{"formula": "H interstitial in amorphous In-Ga-Sn-Zn-O with atomic ratio In:Ga:Sn:Zn = 2:1:1:2", "case": "mean over sites, EF = Ec, versus ½H2", "xc": "HSE06 (relaxed in HSE06)", "remark": "a learned potential made the glass; not checked against measurements; some of its traps are shallow in r2SCAN, and may ionise in a larger cell", "E_f (q = -1) [eV]": 0.76}
{"formula": "single Ge vacancy in the near-interface region of SiO2 on (001)-oriented Ge", "case": "0.8 Å into the Ge from interface 1, at a site bonded to 2 Ge + 2 O, Fermi level at the VBM of Ge, against Ge", "xc": "HISS", "remark": "one site in one model; includes a wider rearrangement of the stack; the carrier is trapped on other atoms nearby; not converged with the cell's size; not checked against measurements", "E_f (q = -1) [eV]": 3.24}
{"formula": "interstitial oxygen in low-density amorphous InGaZnO4 (5.53 g/cm³)", "case": "at a site where it rests at charge 0 as a peroxide ion, with O bonded to Zn at 2.00 Å, Ga at 2.05 Å, In at 2.38 Å, and O bonded to Zn at 1.97 Å, Zn at 2.11 Å, Fermi level at the conduction band minimum, against ½O2", "xc": "DD-PBE0", "remark": "a learned potential made the glass; not checked against measurements, and a related check on crystals missed; a single hole may be bound too weakly; one site in one model; includes a lasting rearrangement of the glass", "E_f (q = -1) [eV]": -0.50}
{"formula": "vacant O site near the boundary between Al2O3 and In0.5Ga0.5As(110)", "case": "4.2 Å into the amorphous Al2O3 from interface 2, the lower (110) face of In0.5Ga0.5As against Al2O3, at a site bonded to 3 Al, Fermi level at the VBM of In0.5Ga0.5As, against O2 molecules", "xc": "HISS", "remark": "one site in one model; includes a wider rearrangement of the stack; a lower structure may be missing; not checked against measurements", "E_f (q = +2) [eV]": 5.35}
{"formula": "atomic H adsorbed on Si-terminated NiSi2(111) precovered with 15.6 Si per nm²", "case": "lateral cell area: 1.15 nm²", "xc": "RPBE//rev-vdW-DF2", "remark": "the same calculation in rev-vdW-DF2 missed its lab check on clean surfaces", "formation energy w.r.t. H2 gas [eV]": -0.06, "adsorption energy difference from the bare surface (positive if weaker) [eV]": 0.16}
{"formula": "interstitial H near the interface of SiO2 on 4H-SiC(11-20)", "case": "6.8 Å into the 4H-SiC from interface 1, bonded to 1 C + 1 Si at charge +1, bonded to 4 Si at charge -1, Fermi level at the VBM of 4H-SiC, against H2 molecules", "xc": "HISS", "remark": "one site in one model; not checked against measurements", "E_f (q = +1) [eV]": 0.36, "E_f (q = 0) [eV]": 3.16}
{"formula": "SiH2Cl on Si-terminated tetragonal WSi2(112) with 6.4 preadsorbed Br atoms per nm²", "case": "lateral cell area: 1.24 nm²", "xc": "r2SCAN+rVV10//rev-vdW-DF2", "remark": "the same calculation in rev-vdW-DF2 missed its lab check on clean surfaces; the surface itself rearranges; the layer rearranges into a higher form than its reference, and a lower one may exist; the layer has a lower arrangement that the search missed", "reaction energy to form it from the gases SiH4, HCl and H2 [eV]": -1.05, "adsorption energy difference from the bare surface (positive if weaker) [eV]": 0.75}
{"formula": "Mo(HI)NI/β-Mo2N(001) (mixed Mo/N termination)", "xc": "optB88-vdW//rev-vdW-DF2", "remark": "the same calculation in rev-vdW-DF2 missed its lab check; some starts fell apart, so it may be short-lived", "formation energy ΔEf with respect to solid molybdenum and gaseous HI, NH3 and H2 [eV]": -1.83}
{"formula": "Ru(C2H5)Cl3 adsorbed on the Al/Ru termination of RuAl(110)", "xc": "RPBE//rev-vdW-DF2", "remark": "the same calculation in rev-vdW-DF2 missed its lab check", "formation energy ΔEf with respect to solid ruthenium and gaseous CH4, HCl and H2 [eV]": 0.22}
{"formula": "interstitial oxygen near the interface between SiO2 and Si(001)", "case": "0.1 Å into the amorphous SiO2 from interface 1, bonded to 2 Si at charge 0, Fermi level at the VBM of Si, against O2 molecules", "xc": "HSE06", "remark": "one site in one model; not checked against measurements", "E_f (q = 0) [eV]": -4.28}
{"formula": "CN on nickel-terminated δ-Ni2Si(100) (axes b < a < c) with a pre-existing silicon coverage of 7.6 atoms per nm²", "case": "lateral cell area: 1.05 nm²", "xc": "r2SCAN+rVV10//rev-vdW-DF2", "remark": "the same calculation in rev-vdW-DF2 missed its lab check on clean surfaces", "reaction energy to form it from the gases CH4, NH3 and H2 [eV]": 2.89, "adsorption energy difference from the bare surface (positive if weaker) [eV]": 0.77}
{"formula": "near-interface arsenic vacancy in the Al2O3/Ga-terminated GaAs(001) stack", "case": "1.7 Å into the GaAs from interface 1, the upper cation-terminated (001) face of GaAs against Al2O3, at a site bonded to 4 Ga, Fermi level at the VBM of GaAs, against grey As", "xc": "HSE06", "remark": "one site in one model; the defect moves or rebonds away from this site; not checked against measurements", "E_f (q = -2) [eV]": 5.52, "E_f (q = -3) [eV]": 6.12}